Computed values

Ta₃N₅ in non-crystalline form, one H2 molecule, at one cell's bottleneck, in a ring of 4 Ta and 4 N atoms, centred 1.98 Å from the nearest atom of the undisturbed glass, closest contact H to N 1.89 Å, at the transition state by r²SCAN+rVV10 (remark: a learned potential made the glass; for the intact gas, which may also react with the glass) -> highest harmonic vibrational wavenumber of the guest in the rigid glass 4010 cm-1, 2nd highest harmonic vibrational wavenumber of the guest in the rigid glass 1080 cm-1, rigid-host harmonic frequency ω of guest mode 3 (in descending order of frequency) 930 cm-1, ω_harm of the guest (4th highest mode, fixed host) 720 cm-1, ω_harm of the guest (5th highest mode, fixed host) 600 cm-1
amorphous GeS2, one HF molecule, at one cell's lowest site, centred 2.52 Å from the nearest atom of the undisturbed glass, closest contact H to S 1.92 Å, at rest by r²SCAN+rVV10 (remark: a learned potential made the glass) -> highest harmonic vibrational wavenumber of the guest in the rigid glass 2720 cm-1, 2nd highest harmonic vibrational wavenumber of the guest in the rigid glass 880 cm-1, rigid-host harmonic frequency ω of guest mode 3 (in descending order of frequency) 760 cm-1, ω_harm of the guest (4th highest mode, fixed host) 230 cm-1, ω_harm of the guest (5th highest mode, fixed host) 140 cm-1, ω_harm of the guest (6th highest mode, fixed host) 90 cm-1
borosilicate glass with an atomic ratio B:Si = 4:15 (modeled as Si₃₀B₈O₇₂), one triplet O2 molecule, at one cell's bottleneck, in a ring of 6 Si, 2 B and 8 O atoms, centred 2.21 Å from the nearest atom of the undisturbed glass, closest contact O to O 2.47 Å, at the transition state by r²SCAN+rVV10 (remark: the glass is a bond-switching model; the search can miss sites where the gas takes an electron or reacts) -> highest harmonic vibrational wavenumber of the guest in the rigid glass 1630 cm-1, 2nd highest harmonic vibrational wavenumber of the guest in the rigid glass 260 cm-1, rigid-host harmonic frequency ω of guest mode 3 (in descending order of frequency) 210 cm-1, ω_harm of the guest (4th highest mode, fixed host) 160 cm-1, ω_harm of the guest (5th highest mode, fixed host) 100 cm-1
amorphous GeO2, one Ar atom, at one cell's bottleneck, in a ring of 7 Ge and 7 O atoms, centred 2.11 Å from the nearest atom of the undisturbed glass, closest contact Ar to O 2.73 Å, at the transition state by r²SCAN+rVV10 (remark: a learned potential made the glass) -> highest harmonic vibrational wavenumber of the guest in the rigid glass 200 cm-1, 2nd highest harmonic vibrational wavenumber of the guest in the rigid glass 150 cm-1
amorphous SiBCN containing 8 atomic percent hydrogen (modeled as Si₂₈B₂₄N₅₄C₈H₁₀), one Xe atom, solute at rest in its lowest-energy site in one amorphous cell, centred 2.94 Å from the nearest atom of the solute-free host, minimum solute–host separation r(Xe–H) = 2.95 Å by r²SCAN+rVV10 (remark: the glass is a bond-switching model) -> highest harmonic vibrational wavenumber of the guest in the rigid glass 40 cm-1, 2nd highest harmonic vibrational wavenumber of the guest in the rigid glass 30 cm-1, rigid-host harmonic frequency ω of guest mode 3 (in descending order of frequency) 10 cm-1
ZrSiO₄ in non-crystalline form, one Ne atom, solute at rest in its lowest-energy site in one amorphous cell, centred 2.52 Å from the nearest atom of the solute-free host, minimum solute–host separation r(Ne–O) = 2.59 Å by r²SCAN+rVV10 (remark: a learned potential made the glass) -> highest harmonic vibrational wavenumber of the guest in the rigid glass 180 cm-1, 2nd highest harmonic vibrational wavenumber of the guest in the rigid glass 130 cm-1, rigid-host harmonic frequency ω of guest mode 3 (in descending order of frequency) 90 cm-1
amorphous HfAl2O5, one Ne atom, at one cell's lowest site, centred 2.23 Å from the nearest atom of the undisturbed glass, closest contact Ne to O 2.37 Å, at rest by r²SCAN+rVV10 (remark: a learned potential made the glass) -> highest harmonic vibrational wavenumber of the guest in the rigid glass 270 cm-1, 2nd highest harmonic vibrational wavenumber of the guest in the rigid glass 200 cm-1, rigid-host harmonic frequency ω of guest mode 3 (in descending order of frequency) 170 cm-1
In₂O₃ in non-crystalline form, one H2O molecule, solute at rest in its lowest-energy site in one amorphous cell, centred 1 Å from the nearest atom of the solute-free host, minimum solute–host separation r(H–O) = 1.32 Å by r²SCAN+rVV10 (remark: a learned potential made the glass; bonds of the glass change; for the intact gas, which may also react with the glass) -> highest harmonic vibrational wavenumber of the guest in the rigid glass 2860 cm-1, 2nd highest harmonic vibrational wavenumber of the guest in the rigid glass 2010 cm-1, rigid-host harmonic frequency ω of guest mode 3 (in descending order of frequency) 1610 cm-1, ω_harm of the guest (4th highest mode, fixed host) 1160 cm-1, ω_harm of the guest (5th highest mode, fixed host) 1100 cm-1, ω_harm of the guest (6th highest mode, fixed host) 880 cm-1
La₂Si₂O₇ in non-crystalline form, one H2O molecule, at one cell's bottleneck, in a ring of 2 La, 4 Si and 6 O atoms, centred 1.7 Å from the nearest atom of the undisturbed glass, closest contact H to O 1.52 Å, at the transition state by r²SCAN+rVV10 (remark: a learned potential made the glass; for the intact gas, which may also react with the glass; a lower path may be missing) -> highest harmonic vibrational wavenumber of the guest in the rigid glass 3560 cm-1, 2nd highest harmonic vibrational wavenumber of the guest in the rigid glass 2920 cm-1, rigid-host harmonic frequency ω of guest mode 3 (in descending order of frequency) 1620 cm-1, ω_harm of the guest (4th highest mode, fixed host) 1100 cm-1, ω_harm of the guest (5th highest mode, fixed host) 780 cm-1, ω_harm of the guest (6th highest mode, fixed host) 620 cm-1
Nb₂O₅ in non-crystalline form, one triplet O2 molecule, static geometry at the minimum-energy site of one simulation cell, centre 2.36 Å from the closest atom of the guest-free glass, closest contact O···O = 2.69 Å by r²SCAN+rVV10 (remark: a learned potential made the glass; the search can miss sites where the gas takes an electron or reacts) -> highest harmonic vibrational wavenumber of the guest in the rigid glass 1620 cm-1, 2nd highest harmonic vibrational wavenumber of the guest in the rigid glass 220 cm-1, rigid-host harmonic frequency ω of guest mode 3 (in descending order of frequency) 190 cm-1, ω_harm of the guest (4th highest mode, fixed host) 140 cm-1, ω_harm of the guest (5th highest mode, fixed host) 120 cm-1, ω_harm of the guest (6th highest mode, fixed host) 50 cm-1
Si₄O₅N₂ in non-crystalline form, one NH3 molecule, at one cell's bottleneck, in a ring of 7 Si, 3 N and 4 O atoms, centred 1.95 Å from the nearest atom of the undisturbed glass, closest contact H to O 2.32 Å, at the transition state by r²SCAN+rVV10 (remark: a learned potential made the glass) -> ω_harm of the guest (7th highest mode, fixed host) 480 cm-1, ω_harm of the guest (8th highest mode, fixed host) 470 cm-1, ω_harm of the guest (9th highest mode, fixed host) 300 cm-1, ω_harm of the guest (10th highest mode, fixed host) 240 cm-1, ω_harm of the guest (11th highest mode, fixed host) 190 cm-1
Sc₂O₃ in non-crystalline form, one triplet O2 molecule, at one cell's bottleneck, in a ring of 4 Sc and 4 O atoms, centred 1.1 Å from the nearest atom of the undisturbed glass, closest contact O to Sc 2.21 Å, at the transition state by r²SCAN+rVV10 (remark: a learned potential made the glass; bonds of the glass change; the search can miss sites where the gas takes an electron or reacts; for the intact gas, which may also react with the glass; the gas is partly an ion, which semilocal DFT favours; some of the gas's spin passes to the glass; one of the path's saddles is unconfirmed, so the barrier may be too low; a lower path may be missing) -> highest harmonic vibrational wavenumber of the guest in the rigid glass 1150 cm-1, 2nd highest harmonic vibrational wavenumber of the guest in the rigid glass 420 cm-1, rigid-host harmonic frequency ω of guest mode 3 (in descending order of frequency) 310 cm-1, ω_harm of the guest (4th highest mode, fixed host) 250 cm-1, ω_harm of the guest (5th highest mode, fixed host) 230 cm-1
ZrO₂ in non-crystalline form, one triplet O2 molecule, single-cell bottleneck, center-to-nearest-atom distance 1.53 Å in the pristine glass, closest approach 2.12 Å between O and Zr, evaluated at the transition state by r²SCAN+rVV10 (remark: a learned potential made the glass; bonds of the glass change; the search can miss sites where the gas takes an electron or reacts; for the intact gas, which may also react with the glass; the gas reacts beyond the saddle; a lower path may be missing) -> highest harmonic vibrational wavenumber of the guest in the rigid glass 1310 cm-1, 2nd highest harmonic vibrational wavenumber of the guest in the rigid glass 570 cm-1, rigid-host harmonic frequency ω of guest mode 3 (in descending order of frequency) 320 cm-1, ω_harm of the guest (4th highest mode, fixed host) 290 cm-1, ω_harm of the guest (5th highest mode, fixed host) 240 cm-1
silicon-rich hydrogenated amorphous silicon nitride (SiN:H) with 13% H (modelled as Si52N56H16), one NH3 molecule, at one cell's bottleneck, in a ring of 10 Si and 6 N atoms, centred 1.33 Å from the nearest atom of the undisturbed glass, closest contact H to H 1.65 Å, at the transition state by r²SCAN+rVV10 (remark: the glass is a bond-switching model; for the intact gas, which may also react with the glass; a lower path may be missing) -> highest harmonic vibrational wavenumber of the guest in the rigid glass 3540 cm-1, 2nd highest harmonic vibrational wavenumber of the guest in the rigid glass 3510 cm-1, rigid-host harmonic frequency ω of guest mode 3 (in descending order of frequency) 3400 cm-1, ω_harm of the guest (4th highest mode, fixed host) 1650 cm-1, ω_harm of the guest (5th highest mode, fixed host) 1570 cm-1, ω_harm of the guest (6th highest mode, fixed host) 1230 cm-1
amorphous As2Se3, one Ar atom, at one cell's bottleneck, centred 2.2 Å from the nearest atom of the undisturbed glass, closest contact Ar to As 2.95 Å, at the transition state by r²SCAN+rVV10 (remark: a learned potential made the glass; the top is approximate, as no saddle converged) -> highest harmonic vibrational wavenumber of the guest in the rigid glass 190 cm-1, 2nd highest harmonic vibrational wavenumber of the guest in the rigid glass 90 cm-1
MgAl₂O₄ in non-crystalline form, one H2O molecule, solute at rest in its lowest-energy site in one amorphous cell, centred 2.03 Å from the nearest atom of the solute-free host, minimum solute–host separation r(H–O) = 1.47 Å by r²SCAN+rVV10 (remark: a learned potential made the glass; bonds of the glass change; for the intact gas, which may also react with the glass) -> highest harmonic vibrational wavenumber of the guest in the rigid glass 3000 cm-1, 2nd highest harmonic vibrational wavenumber of the guest in the rigid glass 2780 cm-1, rigid-host harmonic frequency ω of guest mode 3 (in descending order of frequency) 1650 cm-1, ω_harm of the guest (4th highest mode, fixed host) 1180 cm-1, ω_harm of the guest (5th highest mode, fixed host) 1050 cm-1, ω_harm of the guest (6th highest mode, fixed host) 760 cm-1
amorphous silicon oxyfluoride (SiOF) whose F atomic fraction is 7% (represented by Si₃₆F₈O₆₈), one HCl molecule, at one cell's bottleneck, in a ring of 10 Si and 10 O atoms, centred 1.74 Å from the nearest atom of the undisturbed glass, closest contact H to O 1.82 Å, at the transition state by r²SCAN+rVV10 (remark: the glass is a bond-switching model) -> highest harmonic vibrational wavenumber of the guest in the rigid glass 2740 cm-1, 2nd highest harmonic vibrational wavenumber of the guest in the rigid glass 580 cm-1, rigid-host harmonic frequency ω of guest mode 3 (in descending order of frequency) 380 cm-1, ω_harm of the guest (4th highest mode, fixed host) 230 cm-1, ω_harm of the guest (5th highest mode, fixed host) 140 cm-1
amorphous MgSiO3, one triplet O2 molecule, at one cell's lowest site, centred 2.25 Å from the nearest atom of the undisturbed glass, closest contact O to Mg 2.48 Å, at rest by r²SCAN+rVV10 (remark: a learned potential made the glass; the search can miss sites where the gas takes an electron or reacts) -> highest harmonic vibrational wavenumber of the guest in the rigid glass 1600 cm-1, 2nd highest harmonic vibrational wavenumber of the guest in the rigid glass 250 cm-1, rigid-host harmonic frequency ω of guest mode 3 (in descending order of frequency) 250 cm-1, ω_harm of the guest (4th highest mode, fixed host) 120 cm-1, ω_harm of the guest (5th highest mode, fixed host) 90 cm-1
borophosphosilicate glass with three B and two P to 14 Si (modelled as Si28B6P4O75), one NO molecule, at one cell's bottleneck, in a ring of 7 Si, 1 B, 1 P and 9 O atoms, centred 2.21 Å from the nearest atom of the undisturbed glass, closest contact N to B 2.52 Å, at the transition state by r²SCAN+rVV10 (remark: the glass is a bond-switching model; the search can miss sites where the gas takes an electron or reacts) -> highest harmonic vibrational wavenumber of the guest in the rigid glass 1980 cm-1, 2nd highest harmonic vibrational wavenumber of the guest in the rigid glass 260 cm-1, rigid-host harmonic frequency ω of guest mode 3 (in descending order of frequency) 230 cm-1, ω_harm of the guest (4th highest mode, fixed host) 170 cm-1, ω_harm of the guest (5th highest mode, fixed host) 100 cm-1